Computed values

NiCoZr$_{2}$ (P2$_{1}$/m)
functional: r²SCAN+rVV10
formation energy: -0.3 eV per atom

Au$_{9}$TiHf$_{2}$ (P$\bar{3}$m1)
functional: optB88-vdW
remark: doubtful: it includes the strain energy of another functional's geometry
formation energy: -0.2 eV per atom

ZnPd$_{2}$MgLa (I$\bar{4}$m2)
functional: r²SCAN+SOC
formation energy: -0.7 eV per atom

GaInPSb (Cm)
functional: PET-OMAD-S (machine-learned potential)
formation energy: -0.2 eV per atom